DFT results

* thallium barium neptunium oxide Tl2BaNp3O12 in C2/m: r²SCAN+U absolute difference between majority- and minority-spin VBM energies 0.10 eV, absolute difference between majority- and minority-spin CBM energies 0.01 eV
* Cs2Cd2S3 in C2/m: r²SCAN+rVV10 ΔE(VB1–VB2) 0.33 eV
* strontium lanthanum nitride Sr2LaN2 in R-3m: r²SCAN+rVV10 orbital-resolved DOS at E_F for Sr 4d (eV⁻¹ per Sr atom) 0.21, orbital-resolved DOS at E_F for La 5d (eV⁻¹ per La atom) 0.047, orbital-resolved DOS at E_F for La 4f (eV⁻¹ per La atom) 0.004, orbital-resolved DOS at E_F for N 2p (eV⁻¹ per N atom) 0.055
* Ba2PdGa in R3m: r²SCAN+rVV10 Ba 5p orbital occupancy per atom 6.0, occupied Ba 5p band centre relative to E_F -14.18 eV, Pd 4d orbital occupancy per atom 9.5, occupied Pd 4d band centre relative to E_F -3.06 eV, Ga 4s orbital occupancy per atom 1.6, occupied Ga 4s band centre relative to E_F -6.00 eV
* terbium manganese boride Tb3MnB7 in Cmcm: r2SCAN (remark: 4f levels left out) theoretical E_g 0.00 eV
* Ca6Ni2Sn intermetallic in Immm: r2SCAN ε_1 at 633 nm -1.1, ε″(633 nm) 14
* Am(OH)2Cl in P2_1/m: r2SCAN electron DOS effective mass 21 mₑ, effective density of states at the conduction band edge at room temperature 2.3e+21 per cm³, energy offset of the next same-spin conduction band 0.00 eV, hole DOS mass m_dh 28 mₑ, effective density of states in the valence band at room temperature 3.7e+21 per cm³, separation of the two highest valence bands in the VBM spin channel 0.00 eV
* C10H18CoN2O8 in P2_1/c: r²SCAN+rVV10 ⟨V_Bader⟩(N) 12.1 Å^3, ⟨V_Bader⟩(H) 5.1 Å^3, ⟨V_Bader⟩(Co) 9.2 Å^3, ⟨V_Bader⟩(C) 8.5 Å^3, ⟨V_Bader⟩(O) 15.9 Å^3
* Mg2PN3 in Cmc2_1: r²SCAN with spin–orbit coupling magnitude of the valence-band spin splitting 0.00 meV, conduction-band spin splitting 0.00 meV
* C10H16N2O8Pd in P1: r²SCAN with spin–orbit coupling magnitude of the valence-band spin splitting 16 meV, spin-splitting parameter α of the valence band 0.09 eV Å, conduction-band spin splitting 2 meV
* DyPd2Ga intermetallic in Pnma: r2SCAN Pd–Ga nearest-neighbor distance 2.52 Å, Dy–Ga nearest-neighbor distance 2.97 Å
* MgPtZn in Cmcm: r2SCAN principal component of the electric field gradient at the magnesium site 1.12 ×10²¹ V/m², asymmetry parameter η of the Mg EFG tensor 0.64, absolute value of the nuclear quadrupole coupling constant of magnesium 5.40 MHz, frequency of the uppermost Mg NQR line 1.52 MHz, principal component of the electric field gradient at the zinc site 10.9 ×10²¹ V/m², asymmetry parameter η of the Zn EFG tensor 0.26
* scandium sulfide Sc3S4 in Cmmm: r2SCAN second-order elastic constant C11 128 GPa, second-order elastic constant C12 30.3 GPa, second-order elastic constant C13 53.8 GPa, second-order elastic constant C22 192 GPa, second-order elastic constant C23 27.3 GPa, second-order elastic constant C33 161 GPa
* Ni2Pt intermetallic in Cmcm: r2SCAN lightness (L*) 86, a* value 2, CIELAB b* (+ yellow, − blue) 0.00, C*_ab 2
* MgMoRh2 intermetallic in P4/mmm: r2SCAN absorption cross section per particle volume (C_abs/V) for a small sphere immersed in water, 400 to 700 nm 11 μm²/μm³, absorption cross section per particle volume (C_abs/V) for a small sphere immersed in water, 700 to 1350 nm 3.7 μm²/μm³
* VCo9Al2 in P4/mmm: r2SCAN principal component of the electric field gradient at the vanadium site 0.19 ×10²¹ V/m², asymmetry parameter η of the V EFG tensor 0.00, absolute value of the nuclear quadrupole coupling constant of vanadium 0.244 MHz, frequency of the uppermost V NQR line 0.052 MHz, principal component of the electric field gradient at the aluminum site -0.03 ×10²¹ V/m²